polar o-Hf0.5Zr0.5O2 co-doped on the cation sublattice with La (12.5%) and Mo (6.25%), cell and ions relaxed to zero stress, single Hf13Zr13La4Mo2O64 SQS cell / r2SCAN+rVV10 / effective coordination number of molybdenum: 4.8 / average bond length of Mo: 1.878 Å / effective coordination number of oxygen: 3.0 / average bond length of O: 2.119 Å
monoclinic HfO2 (P21/c), Y on Hf's site next to interstitial Li, charge 0, atom: Li with 5 O at 1.82 to 2.15 Å and 3 Hf at 2.43 to 2.85 Å, part of the defect / r2SCAN ΔSCF (remark: such values missed their lab check, which had only other elements) / ΔEB(Li 1s) relative to Li_Hf (q = -3): 0.87 eV / initial-state Li 1s binding-energy shift with respect to the Li_Hf defect with charge -3: 1.60 eV / final-state relaxation contribution to the Li 1s BE shift (reference: Li on the Hf sublattice at charge -3): -0.73 eV
wurtzite gallium nitride, tungsten at an interstitial site, charge +1, spin 1/2, about Cs symmetry, nucleus: Ga with 4 N at 1.93 to 1.96 Å, 4.01 Å from the atom with the most spin, mean of 2 alike / r2SCAN on HSE06 geometries (remark: the sign means little, as η is near 1) / e²qQ/h for ⁶⁹Ga: 8.88 MHz
the reaction Zr(C2H5)CpCl2* + H* → ZrCpCl2* + C2H6* on Al-terminated D023-ZrAl3(110) / RPBE//rev-vdW-DF2 (remark: this method puts whole depositions too far uphill; a bond is so stretched that an adsorbate may be little more than its pieces) / reaction energy E_rxn, non-interacting separate adsorbates: -1.20 eV
a-Si2N2O (1.7 NH2 nm⁻², 3.4 OH nm⁻², 3.4 NH nm⁻²), etch step (*N)(*O)2Si(NH2) + HF(g) + NH3(g) → (*N)(*O)SiF(NH2) + *OH + NH3(g) (HF breaking the Si-O back bond, with NH3 as the proton's relay), reacting Si: initial d(Si-O) = 1.63, 1.64 Å, d(Si-N) = 1.71, 1.72 Å, 1.63 Å bond broken, 1.18 nm² supercell / r2SCAN+rVV10 (remark: not checked against measurements; a better way to the gas may need less; its edge-sharing tetrahedra may be unusually reactive; one patch of a glass that a learned potential made; one site of one small amorphous model; the surface is metastable, as it has a lower form) / desorption energy E_des of the volatile product: 0.87 eV
Ga on one N site 0.8 Å below the N-terminated ε-TaN(10-11) surface, Ga displaced from the lattice site after relaxation / RPBE on rescaled rev-vdW-DF2 geometries (remark: the same calculation in rev-vdW-DF2 missed its lab check on pure metals) / substitutional energy of Ga in place of N, referenced to gaseous GaH3 minus 3/2 H2, with N returned to gaseous NH3 minus 3/2 H2: -0.30 eV / ΔE_seg (this site minus the equivalent site at 4.8 Å depth): -5.68 eV
cubic nickel (Ni) (Fm-3m), open step edge parallel to [11-2] between (111) terraces, no reconstruction, monolayer-high, from the (132) vicinal surface with 4.9 Å wide terraces / r2SCAN+rVV10 on rescaled PBEsol geometries (remark: such dipoles came out smaller than the few measured ones) / dipole moment per step-edge period μ_step (positive for a work function decrease): 0.283 D
lanthanum- and hydrogen-doped tetragonal HfO2 (space group P42/nmc) with La on 3.12% of the cation sites and H on 1.56% of the anion sites, cell and ions relaxed to zero stress, single Hf31LaO63H SQS cell / HSE06 on r2SCAN+rVV10 geometries (remark: the same calculation in r2SCAN+rVV10 missed its lab check) / total energy relative to the ferroelectric orthorhombic phase (Pca21): 77.3 meV per formula unit
hexagonal silicon carbide (SiC) (P6_3mc), aluminum interstitial at the 30-degree C-core basal-plane Shockley partial, 4H polytype, Burgers vector 1/3⟨1-100⟩, line along ⟨11-20⟩, glide plane (0001), core structure: glide set, with its core atoms paired along the line, one defect per 12.3 Å of line / DFT-r2SCAN / Al nearest-neighbour distance at the dislocation core (q = +1): 1.84 Å / Loewdin partial charge of the aluminum atom at the dislocation core, for overall defect charge +1: 0.94 e / separation between the most favourable binding site and the centre of the dislocation core in charge state +1: 1.0 Å / percentage excess in Voronoi volume, in the pristine core, at its preferred site in charge state +1: -3.0 %
a-In–Ga–Zn–O with cation ratio In:Ga:Zn = 1:4:1, O atom (bonded to 1 In, 2 Ga and 1 Zn; 2.51 Å from the defect) at an O vacancy holding two H (charge 0; as two H on metals; the missing O was bonded to 1 In, 1 Ga and 1 Zn; nearest metals Zn at 2.1 Å, Ga at 2.2 Å, In at 2.6 Å, Ga at 2.8 Å and Zn at 3.1 Å) / DFT-r2SCAN (remark: such values missed their lab check; a learned potential made the glass) / C_Q(¹⁷O): 1.73 MHz / η (EFG): 0.67
an extra Ni atom in amorphous MgAl2O4, charge +3, Fermi level at mid-gap, mean over cells' lowest sites / DFT-r2SCAN (remark: not checked against measurements; a learned potential made the glass; charge or spin leaves the guest in some cells) / solution energy referenced to bulk Ni: 4.67 eV / solution energy relative to a free nickel atom: 0.08 eV
a-In–Ga–Zn–O with cation ratio In:Ga:Zn = 3:1:1, O atom (of those within 4 Å) whose 1s level changes most at an O vacancy (charge 0) / r2SCAN with half a core hole (remark: such values missed their lab check; a learned potential made the glass; some sites may ionize in a larger cell; some sites aren't minima in HSE06; some sites include a lasting rearrangement of the glass) / dispersion (1 s.d.) of oxygen K-edge X-ray absorption centroids across 31 sites: 0.31 eV / O K-edge XAS centroid (528–548 eV, 1 eV broadening, calibrated to the measured ZnO peak), averaged over the 3 sites bonded to 2 In and 1 Ga: 538.75 eV / O K-edge XAS centroid (528–548 eV, 1 eV broadening, calibrated to the measured ZnO peak, averaged over the 3 O sites bonded to 2 In, 1 Ga and 1 Zn): 538.52 eV / spectral center of mass of the oxygen K-edge XAS within 528–548 eV, after 1 eV broadening and alignment to the measured ZnO peak, mean over the 6 oxygen sites 3-fold coordinated by indium: 538.32 eV / O K-edge XAS centroid (528–548 eV, 1 eV broadening, calibrated to the measured ZnO peak), averaged over the 4 sites bonded to 3 In and 1 Ga: 538.38 eV / O K-edge XAS centroid (528–548 eV, 1 eV broadening, calibrated to the measured ZnO peak, averaged over the 3 O sites bonded to 1 In, 1 Ga and 2 Zn): 538.80 eV
cubic boron arsenide (BAs) (F-43m), under [211] uniaxial tensile stress / RPBE / true stress at 15% elongation: 26.1 GPa / true stress at 17.5% elongation: 25.5 GPa
an adlayer of atomic H on Rh(100), 1.16 nm² cell / RPBE//rev-vdW-DF2 / mean formation energy per adsorbate at 0.9 per nm², against H2(g): -0.37 eV / mean formation energy per adsorbate at 2.6 per nm², against H2(g): -0.37 eV / mean formation energy per adsorbate at 5.2 per nm², against H2(g): -0.37 eV / mean formation energy per adsorbate at 7.7 per nm², against H2(g): -0.35 eV / mean formation energy per adsorbate at 10.3 per nm², against H2(g): -0.34 eV / mean formation energy per adsorbate at 13.8 per nm², against H2(g): -0.33 eV
amorphous indium-zinc oxide (1:2 In:Zn), In atom (bonded to 6 O at 2.12 to 2.37 Å), pristine, quenched model 3 / LAK on r2SCAN geometries (remark: such values missed their lab check, which had only other elements; a learned potential made the glass) / ¹¹⁵In nuclear quadrupole coupling constant (C_Q): 184 MHz
a-In–Ga–Zn–O with cation ratio In:Ga:Zn = 2:1:3, O atom (of a hydroxyl; neighbours In at 2.20 Å (which has 5 O), Zn at 2.26 Å (5 O), In at 2.40 Å (6 O); H at 1.005 Å; 1.0 Å from the defect) at interstitial H (charge +1; as a hydroxyl; nearest metals In at 2.5 Å, In at 2.6 Å, Ga at 2.6 Å, Zn at 2.7 Å and In at 2.7 Å) / r2SCAN ΔSCF (remark: a learned potential made the glass; without the cell's charged background, about 0.2 eV higher per unit of positive charge) / O 1s BE shift vs. mean O BE of the defect-free film: 1.28 eV
oxidative reaction of CH3C(O)OOH with the Ge–Ge linkage of GeH2(GeH3)–GeH3 (a molecular model of germanium) in aqueous medium, concerted oxidation with 3 additional explicit waters, etchant concentration 1 mol L⁻¹ / LC-ωPBE-D3(BJ)/SMD//B3LYP-D4 (remark: this method missed its lab check; the change with temperature is unreliable; ωB97M-V's barriers for Ge and SiGe are far above those from measured etch rates) / log10 of the pseudo-first-order Eyring rate constant per bond in s⁻¹ at 80 °C and 1 mol/L etchant: -14.0
β-Si3N4(0001) surface terminated with 6.0 NH2 and 6.0 NH per nm², band of the skeletal bend at CH bonded to two C and Ru (mixed with the bend of CH bonded to two C and Ru; skeletal bend at Ru bonded to five C and N; the higher in wavenumber of 2 such; 2 modes per cell) at the reacting site after the step N-H* + RuCp2 → N-Ru(C5H5)* + CpH, cell area 1.5 nm² / rev-vdW-DF2 (remark: not checked against measurements; the product may have lower forms) / IR intensity per cell with the field normal to the surface: 0.2 km/mol
hydroxylated α-cristobalite SiO2(101) (single silanols, 4.9 OH/nm²), reaction Si-O-H* + SiMe3(NMe2) → Si-O-SiMe3* + HNMe2 (next cycle's ligand exchange; following O-H* + SiCl4 → O-SiCl3* + HCl and then O-SiCl3* + H2O → O-SiCl2(OH)* + HCl and then O-SiCl2(OH)* + H2O → O-SiCl(OH)2* + HCl and then O-SiCl(OH)2* + H2O → O-Si(OH)3* + HCl; the grafted Si is bonded to one O of the surface), 1.63 nm² supercell / r2SCAN+rVV10 / E_HOMO − E_vac of the slab before the reaction step: -7.95 eV / vacuum-aligned lowest empty level of the slab before the surface reaction: -1.39 eV / outward dipole change Δμ per cell (TS − initial surface): 0.19 e Å
wurtzite aluminum nitride, beryllium incorporated on the aluminum sublattice paired with titanium incorporated on the aluminum sublattice, charge -1, spin 1/2, about Cs symmetry, nucleus: Al with 4 N at 1.88 to 1.90 Å, 2.94 Å from the atom with the most spin, mean of 2 alike / DD-PBE0 on HSE06 geometries (remark: the sign means little, as η is near 1) / ²⁷Al nuclear quadrupole coupling constant (NQCC): -2.49 MHz
pristine CoSi2(111) terminated by a complete Si–Co–Si triple layer, P atom (bonded to 3 Si and Co of the surface) of reacted PCl3 (split into P (on Co and Si), 2 × Cl (on Si) and Cl (on Co and Si)), adsorbed at a surface density of 0.91 × 10¹⁴ per cm² / r2SCAN ΔSCF on r2SCAN+rVV10 geometries (remark: its lab check passed, but had no case like this; other products may be lower) / P 2p3/2 BE (vs. EF, one-point calibration to experiment): 129.24 eV
alpha-alumina, arsenic incorporated on the oxygen sublattice, total spin moment of 1 μB in the +2 charge state and 0 μB in the +1 charge state / HISS (remark: one charge is never the lowest (negative U); such values missed their lab check) / Franck–Condon energy EFC in final charge state +2, from the ground-state geometry of initial charge state +1: 1.45 eV / Huang–Rhys factor in charge state +2, starting from the geometry of charge state +1: 29 / effective mode energy in charge state +2, one-dimensional +2/+1 configuration coordinate: 42 meV / Franck–Condon energy EFC in final charge state +1, from the ground-state geometry of initial charge state +2: 1.56 eV / Huang–Rhys factor in charge state +1, starting from the geometry of charge state +2: 32 / effective mode energy in charge state +1, one-dimensional +2/+1 configuration coordinate: 41 meV
HBr adsorbed on hydroxylated tetragonal SrTiO3(001), SrO-ended, with 3.3 OH that bridge two Sr and 3.3 lattice OH per nm², coverage 0.83 per nm², intact / r2SCAN+rVV10 (remark: not checked against measurements; the real surface's reconstruction is left out; the surface is metastable, as it has a lower form; at best metastable, as a reacted form is lower in r2SCAN+rVV10) / adsorption energy, defined as E(adsorbate/surface) − E(surface) − E(free adsorbate): -0.40 eV
hydroxylated monoclinic ZrO2(-111), with 4.5 bridging OH per nm², N atom (bonded to 2 C and Zr, and to Zr of the surface; one of 2 alike) of intact adsorbed ZrCp(NMe2)3, coverage 0.75 per nm² / r2SCAN ΔSCF on r2SCAN+rVV10 geometries (remark: not checked against measurements; partly dissociated, with a bond stretched by over 18%; a bond of the surface opens) / ΔEB(N 1s) referenced to the mean of 3 N atoms bonded to 2 C and Zr in gas-phase CpZr(NMe2)3: -0.31 eV / initial-state part of the N 1s shift (relative to N bonded to 2 C and Zr in gaseous ZrCp(NMe2)3, a mean over 3 such atoms): 0.79 eV / final-state (screening) part of the N 1s shift (relative to N bonded to 2 C and Zr in gaseous ZrCp(NMe2)3, a mean over 3 such atoms): -1.10 eV